C₁₄H₁₁ErN₂O₁₁ (space group P1̄) by r²SCAN+rVV10 → elastic stiffness C45 0.9 GPa, elastic stiffness C46 0.7 GPa, elastic stiffness C56 -6.5 GPa
TiV₃Zn₂C₂ (space group P3m1) by r2SCAN → elastic stiffness C11 315 GPa, elastic stiffness C12 80.6 GPa, elastic stiffness C13 97.9 GPa, elastic stiffness C33 268 GPa, elastic stiffness C44 98.1 GPa, elastic stiffness C14 -3.6 GPa
Y7Ta3O18 (space group P-1) by r2SCAN → elastic stiffness C45 -14.2 GPa, elastic stiffness C46 -6.0 GPa, elastic stiffness C56 -1.3 GPa
In₅Se (space group P4/mmm) by r2SCAN → elastic stiffness C11 62.5 GPa, elastic stiffness C12 25.0 GPa, elastic stiffness C13 20.3 GPa, elastic stiffness C33 49.3 GPa, elastic stiffness C44 9.0 GPa, elastic stiffness C66 3.8 GPa
YbRhIn₅ (space group P4/mmm) by r2SCAN → elastic stiffness C11 131 GPa, elastic stiffness C12 35.1 GPa, elastic stiffness C13 49.6 GPa, elastic stiffness C33 114 GPa, elastic stiffness C44 40.8 GPa, elastic stiffness C66 32.9 GPa
Ca₆As₃O₂ (space group I4/mmm) by r2SCAN → elastic stiffness C11 96.9 GPa, elastic stiffness C12 48.1 GPa, elastic stiffness C13 36.8 GPa, elastic stiffness C33 104 GPa, elastic stiffness C44 29.4 GPa, elastic stiffness C66 49.6 GPa
RhIrB (space group P2₁/m) by r2SCAN → elastic stiffness C44 64.7 GPa, elastic stiffness C55 80.1 GPa, elastic stiffness C66 128 GPa, elastic stiffness C15 -21.5 GPa, elastic stiffness C25 -2.6 GPa, elastic stiffness C35 -94.3 GPa
Sr₃IrGa₃ (space group C2/m) by r2SCAN → elastic stiffness C44 29.2 GPa, elastic stiffness C55 25.8 GPa, elastic stiffness C66 17.4 GPa, elastic stiffness C15 0.4 GPa, elastic stiffness C25 6.3 GPa, elastic stiffness C35 -0.1 GPa
SrCrNiAs₂ (space group I4̄m2) by r2SCAN → elastic stiffness C11 139 GPa, elastic stiffness C12 35.2 GPa, elastic stiffness C13 45.2 GPa, elastic stiffness C33 90.2 GPa, elastic stiffness C44 28.3 GPa, elastic stiffness C66 50.3 GPa
CaLaAuSi₃ (space group Fmmm) by r2SCAN → elastic stiffness C44 41.5 GPa, elastic stiffness C55 63.9 GPa, elastic stiffness C66 52.0 GPa
Ba2Ca3Sb4 (space group P21/c) by r²SCAN+rVV10 → elastic stiffness C44 28.4 GPa, elastic stiffness C55 25.6 GPa, elastic stiffness C66 29.1 GPa, elastic stiffness C15 -1.7 GPa, elastic stiffness C25 4.8 GPa, elastic stiffness C35 -0.1 GPa
NaPr₂RuO₆ (space group P2₁/c) by r2SCAN → elastic stiffness C46 -0.9 GPa
C₁₄H₁₈Ag₂I₄N₂ (space group P1̄) by r²SCAN+rVV10 → elastic stiffness C44 7.6 GPa, elastic stiffness C55 2.9 GPa, elastic stiffness C66 4.0 GPa, elastic stiffness C14 0.9 GPa, elastic stiffness C15 0.5 GPa, elastic stiffness C16 -0.5 GPa
Hf₄Zr₃N₈ (space group C2/m) by r2SCAN → elastic stiffness C46 0.2 GPa
Bi₂CuO₃(SO₄) (space group C2/c) by r2SCAN → elastic stiffness C46 -4.0 GPa
La₃YIn₄ (space group P4/mmm) by r2SCAN → elastic stiffness C11 66.8 GPa, elastic stiffness C12 47.2 GPa, elastic stiffness C13 46.4 GPa, elastic stiffness C33 69.9 GPa, elastic stiffness C44 40.4 GPa, elastic stiffness C66 44.3 GPa
C26H6F10N2 (space group P-1) by r²SCAN+rVV10 → elastic stiffness C44 10.9 GPa, elastic stiffness C55 9.2 GPa, elastic stiffness C66 6.0 GPa, elastic stiffness C14 1.2 GPa, elastic stiffness C15 4.1 GPa, elastic stiffness C16 -3.4 GPa
La2IrAg (space group P21/m) by r2SCAN → elastic stiffness C11 68.9 GPa, elastic stiffness C12 55.0 GPa, elastic stiffness C13 37.3 GPa, elastic stiffness C22 81.0 GPa, elastic stiffness C23 55.6 GPa, elastic stiffness C33 71.4 GPa
Ca2Hf3S8 (space group C2/m) by r2SCAN → elastic stiffness C46 2.7 GPa
Mn₄Se₅S (space group C2/m) by r2SCAN → elastic stiffness C44 26.8 GPa, elastic stiffness C55 15.9 GPa, elastic stiffness C66 28.1 GPa, elastic stiffness C15 -2.2 GPa, elastic stiffness C25 -3.1 GPa, elastic stiffness C35 -6.7 GPa
Ni₅SiBi (space group P4/mmm) by r2SCAN → elastic stiffness C11 249 GPa, elastic stiffness C12 133 GPa, elastic stiffness C13 133 GPa, elastic stiffness C33 235 GPa, elastic stiffness C44 52.4 GPa, elastic stiffness C66 69.7 GPa
monoclinic InPO₄·2H₂O by r2SCAN → elastic stiffness C44 19.0 GPa, elastic stiffness C55 21.9 GPa, elastic stiffness C66 44.7 GPa, elastic stiffness C15 13.2 GPa, elastic stiffness C25 8.4 GPa, elastic stiffness C35 8.6 GPa
LaNi₂Au (space group Pmma) by r2SCAN → elastic stiffness C44 36.1 GPa, elastic stiffness C55 4.3 GPa, elastic stiffness C66 61.8 GPa
Ag₃Hf₂F₁₄ (space group P1̄) by r2SCAN → elastic stiffness C45 7.8 GPa, elastic stiffness C46 15.8 GPa, elastic stiffness C56 23.8 GPa